| Formula | System | Functional | Remark | Result |
|---|---|---|---|---|
| pair of neutral O and Y atoms in vacuum | lowest-energy state found, with respect to the isolated atoms | scalar-relativistic LDA | not checked against measurements | interaction energy (0.45 Å apart) 877.6 eV; interaction energy (0.5 Å apart) 652.6 eV; interaction energy (0.6 Å apart) 376.5 eV; interaction energy (0.7 Å apart) 217.0 eV; interaction energy (0.8 Å apart) 122.6 eV; interaction energy (0.9 Å apart) 67.84 eV |
| an isolated pair of neutral Na and Mn atoms | lowest electronic state found, relative to the separate atoms | scalar-relativistic MP2 | not checked against measurements; less sure, as one determinant describes the pair poorly | interaction energy (1.6 Å apart) 6.554 eV; interaction energy (1.8 Å apart) 4.055 eV |
| an isolated pair of neutral Cr and Zr atoms | lowest electronic state found, relative to the separate atoms | scalar-relativistic Hartree-Fock | not checked against measurements | interaction energy (1.2 Å apart) 44.44 eV; interaction energy (1.3 Å apart) 29.03 eV; interaction energy (1.4 Å apart) 19.49 eV; interaction energy (1.5 Å apart) 13.34 eV; interaction energy (1.6 Å apart) 9.312 eV; interaction energy (1.8 Å apart) 4.830 eV |
| pair of neutral Cr and Bi atoms in vacuum | lowest-energy state found, with respect to the isolated atoms | scalar-relativistic CCSD(T) | not checked against measurements; lacks spin-orbit coupling, which matters here | interaction energy (1.1 Å apart) 134.2 eV; interaction energy (1.3 Å apart) 59.59 eV; interaction energy (1.4 Å apart) 39.72 eV; interaction energy (1.5 Å apart) 26.20 eV; interaction energy (1.6 Å apart) 17.02 eV; interaction energy (1.8 Å apart) 6.531 eV |
| an isolated pair of neutral Os and Pt atoms | lowest electronic state found, relative to the separate atoms | scalar-relativistic Hartree-Fock | not checked against measurements | interaction energy (1 Å apart) 313.2 eV |
| pair of neutral P and Ir atoms in vacuum | lowest-energy state found, with respect to the isolated atoms | scalar-relativistic CCSD(T) | not checked against measurements; lacks spin-orbit coupling, which matters here | interaction energy (1.5 Å apart) 5.540 eV; interaction energy (1.6 Å apart) 0.794 eV; interaction energy (1.8 Å apart) -3.540 eV; interaction energy (2 Å apart) -4.341 eV |
| pair of neutral Mn and Re atoms in vacuum | lowest-energy state found, with respect to the isolated atoms | scalar-relativistic ωB97M-V | not checked against measurements; lacks spin-orbit coupling, which matters here | interaction energy (1.6 Å apart) 5.195 eV; interaction energy (1.8 Å apart) 2.674 eV; interaction energy (2 Å apart) 1.341 eV; interaction energy (2.2 Å apart) 0.591 eV |
| pair of neutral Ca and In atoms in vacuum | lowest-energy state found, with respect to the isolated atoms | scalar-relativistic PBE0 | not checked against measurements | interaction energy (0.25 Å apart) 10129.5 eV; interaction energy (0.3 Å apart) 6695.4 eV; interaction energy (0.35 Å apart) 4510.3 eV; interaction energy (0.4 Å apart) 3165.9 eV; interaction energy (0.45 Å apart) 2296.0 eV; interaction energy (0.5 Å apart) 1712.7 eV |
| an isolated pair of neutral Ar and In atoms | lowest electronic state found, relative to the separate atoms | scalar-relativistic PBE0 | not checked against measurements | interaction energy (0.6 Å apart) 938.5 eV; interaction energy (0.7 Å apart) 555.3 eV; interaction energy (0.8 Å apart) 336.1 eV; interaction energy (0.9 Å apart) 213.2 eV; interaction energy (1 Å apart) 141.2 eV; interaction energy (1.1 Å apart) 96.21 eV |
| an isolated pair of neutral Be and Tl atoms | lowest electronic state found, relative to the separate atoms | scalar-relativistic r²SCAN | not checked against measurements | interaction energy (0.45 Å apart) 739.9 eV; interaction energy (0.5 Å apart) 549.5 eV; interaction energy (0.6 Å apart) 323.0 eV |
| pair of neutral B and Cd atoms in vacuum | lowest-energy state found, with respect to the isolated atoms | scalar-relativistic LDA | not checked against measurements | interaction energy (0.9 Å apart) 63.63 eV; interaction energy (1 Å apart) 40.17 eV; interaction energy (1.1 Å apart) 25.95 eV; interaction energy (1.2 Å apart) 16.87 eV; interaction energy (1.3 Å apart) 10.91 eV; interaction energy (1.4 Å apart) 6.878 eV |
| pair of neutral Mn and Sr atoms in vacuum | lowest-energy state found, with respect to the isolated atoms | scalar-relativistic LDA | not checked against measurements | interaction energy (0.6 Å apart) 880.6 eV; interaction energy (0.7 Å apart) 518.1 eV; interaction energy (0.8 Å apart) 301.2 eV; interaction energy (0.9 Å apart) 177.5 eV; interaction energy (1 Å apart) 108.9 eV; interaction energy (1.1 Å apart) 67.25 eV |
| pair of neutral H and Xe atoms in vacuum | lowest-energy state found, with respect to the isolated atoms | scalar-relativistic Hartree-Fock | not checked against measurements | interaction energy (1.2 Å apart) 8.228 eV; interaction energy (1.3 Å apart) 6.034 eV; interaction energy (1.4 Å apart) 4.522 eV; interaction energy (1.5 Å apart) 3.457 eV; interaction energy (1.6 Å apart) 2.685 eV; interaction energy (1.8 Å apart) 1.667 eV |
| pair of neutral Al and Ti atoms in vacuum | lowest-energy state found, with respect to the isolated atoms | scalar-relativistic CCSD(T) | not checked against measurements | interaction energy (1.2 Å apart) 29.62 eV; interaction energy (1.3 Å apart) 19.49 eV; interaction energy (1.4 Å apart) 13.06 eV; interaction energy (1.5 Å apart) 8.686 eV; interaction energy (1.6 Å apart) 5.852 eV; interaction energy (1.8 Å apart) 2.450 eV |
| pair of neutral V and Sr atoms in vacuum | lowest-energy state found, with respect to the isolated atoms | scalar-relativistic r²SCAN | not checked against measurements; r2SCAN's free V atom has a configuration that isn't the lowest in CCSD(T) | interaction energy (1.5 Å apart) 14.62 eV; interaction energy (1.6 Å apart) 9.389 eV; interaction energy (1.8 Å apart) 3.669 eV; interaction energy (2 Å apart) 1.232 eV; interaction energy (2.2 Å apart) 0.114 eV; interaction energy (2.4 Å apart) -0.407 eV |
| pair of neutral C and Zr atoms in vacuum | lowest-energy state found, with respect to the isolated atoms | scalar-relativistic ωB97M-V | not checked against measurements | interaction energy (0.4 Å apart) 980.8 eV; interaction energy (0.45 Å apart) 709.8 eV; interaction energy (0.5 Å apart) 527.0 eV; interaction energy (0.6 Å apart) 306.7 eV; interaction energy (0.7 Å apart) 182.5 eV; interaction energy (0.8 Å apart) 107.3 eV |
| an isolated pair of neutral C and Sc atoms | lowest electronic state found, relative to the separate atoms | scalar-relativistic PBE0 | not checked against measurements | interaction energy (0.1 Å apart) 9321.4 eV; interaction energy (0.125 Å apart) 6550.8 eV; interaction energy (0.15 Å apart) 4840.0 eV; interaction energy (0.2 Å apart) 2870.3 eV; interaction energy (0.25 Å apart) 1809.9 eV; interaction energy (0.3 Å apart) 1196.9 eV |
| pair of neutral Ga and As atoms in vacuum | lowest-energy state found, with respect to the isolated atoms | scalar-relativistic Hartree-Fock | not checked against measurements | interaction energy (0.25 Å apart) 10401.2 eV; interaction energy (0.3 Å apart) 6853.2 eV; interaction energy (0.35 Å apart) 4514.1 eV; interaction energy (0.4 Å apart) 3101.0 eV; interaction energy (0.45 Å apart) 2225.1 eV; interaction energy (0.5 Å apart) 1630.0 eV |
| pair of neutral Na and Te atoms in vacuum | lowest-energy state found, with respect to the isolated atoms | scalar-relativistic PBE0 | not checked against measurements | interaction energy (2.2 Å apart) -0.710 eV; interaction energy (2.4 Å apart) -1.650 eV |
| pair of neutral Zn and Y atoms in vacuum | lowest-energy state found, with respect to the isolated atoms | scalar-relativistic CCSD(T) | not checked against measurements | interaction energy (0.9 Å apart) 201.5 eV; interaction energy (1 Å apart) 128.7 eV; interaction energy (1.1 Å apart) 84.33 eV; interaction energy (1.2 Å apart) 56.07 eV; interaction energy (1.3 Å apart) 37.80 eV; interaction energy (1.4 Å apart) 25.92 eV |
| pair of neutral Pd and Ag atoms in vacuum | lowest-energy state found, with respect to the isolated atoms | scalar-relativistic MP2 | not checked against measurements; less sure, as one determinant describes the pair poorly | interaction energy (1.4 Å apart) 40.51 eV; interaction energy (2.2 Å apart) 0.006 eV; interaction energy (2.4 Å apart) -0.491 eV |
| an isolated pair of neutral Na and Cd atoms | lowest electronic state found, relative to the separate atoms | scalar-relativistic Hartree-Fock | not checked against measurements | interaction energy (1.1 Å apart) 63.51 eV; interaction energy (1.2 Å apart) 41.35 eV; interaction energy (1.3 Å apart) 27.48 eV; interaction energy (1.4 Å apart) 18.77 eV; interaction energy (1.5 Å apart) 13.19 eV; interaction energy (1.6 Å apart) 9.492 eV |
| pair of neutral Si and Kr atoms in vacuum | lowest-energy state found, with respect to the isolated atoms | scalar-relativistic Hartree-Fock | not checked against measurements | interaction energy (0.2 Å apart) 9526.2 eV; interaction energy (0.25 Å apart) 5923.6 eV; interaction energy (0.3 Å apart) 3851.3 eV; interaction energy (0.35 Å apart) 2629.1 eV; interaction energy (0.4 Å apart) 1879.0 eV; interaction energy (0.45 Å apart) 1394.6 eV |
| an isolated pair of neutral Mg and Co atoms | lowest electronic state found, relative to the separate atoms | scalar-relativistic MP2 | not checked against measurements | interaction energy (0.45 Å apart) 876.1 eV; interaction energy (0.5 Å apart) 642.1 eV; interaction energy (0.6 Å apart) 368.6 eV; interaction energy (0.7 Å apart) 226.5 eV; interaction energy (0.8 Å apart) 140.4 eV; interaction energy (0.9 Å apart) 85.34 eV |